Simulation summary

compound & space group & functional & result \\
\hline
Re3Se4Te2 & P-3m1 & r2SCAN+rVV10 & DOS within ~0.2 eV of EF 0.730 states/eV per atom \\
Hf3Rh2Cu & P4/mmm & PBEsol & calculated bandgap energy 0.0 eV \\